Simulation summary

LAK on r2SCAN geometries gives a Ga atom (bonded to 4 O; 3.57 Å from the defect) at interstitial H (charge +1; as a hydroxyl; nearest metals Zn at 2.6 Å, In at 2.6 Å, In at 2.7 Å, Ga at 3.3 Å and Ga at 3.6 Å) in reduced-density amorphous InGaZnO4 (ρ = 4.75 g cm⁻³) (remark: such values missed their lab check; a learned potential made the glass; includes a lasting rearrangement of the glass; the sign means little, as η is near 1) a ⁷¹Ga quadrupolar coupling constant C_Q of 4.3 MHz.